Computed values

r²SCAN on r²SCAN+rVV10 geometries gives an O atom (in C3H9O3Si; bonded to 2 O) of the adsorbed product of the step O-SiMe3* + O3 → O-SiMe2(OOOMe)* (earlier: SiMe3(NMe2) binds at O-H and loses NMe2 as HNMe2) on low-cristobalite SiO₂ (101) facet terminated by single silanols at 4.9/nm² (surface coverage 0.61 nm⁻²) (remark: the product may have lower forms; less sure, as electrons probably drifted into a level that the hole pulls down) a Bader charge of O (with the core hole, counting its charge) of 0.01 e and an adsorbate's gain of Bader electrons with the core hole (which overstates the charge transfer) of 0.09.

r²SCAN on r²SCAN+rVV10 geometries gives a surface O atom (bonded to H and Hf, and to Hf of the adsorbate; 0.9 Å below the adsorbate-free surface's top heavy atom) beside the adsorbed product of the step O-HfCl3* + H2O → O-HfCl2(OH)* + HCl (earlier: HfCl4 binds at O-H and loses Cl as HCl) on non-crystalline HfO₂ carrying 6.7 OH per nm² of surface (surface coverage 0.84 nm⁻²) (remark: one small patch, and a learned potential made the glass; the product may have lower forms) a Bader charge of O (ground state) of -1.33 e and a Bader charge of O (with the core hole, counting its charge) of -0.82 e.

r²SCAN on r²SCAN+rVV10 geometries predicts that a surface O atom (bonded to H and 2 Al, and to Al of the adsorbate; 0.1 Å above the adsorbate-free surface's top heavy atom; one of 2 alike) beside the adsorbed product of the step O-H* + AlCl3 → O-AlCl2* + HCl on hydroxylated α-Al₂O₃ (0001) facet with bridge-bonded OH at a surface concentration of 15.3/nm² (surface coverage 0.73 nm⁻²) (remark: the product may have lower forms) has a Bader charge of O (ground state) of -1.54 e, a Bader charge of O (with the core hole, counting its charge) of -0.95 e and a range of the initial-state O 1s shifts over the like atoms (highest less lowest) of 0.05 eV.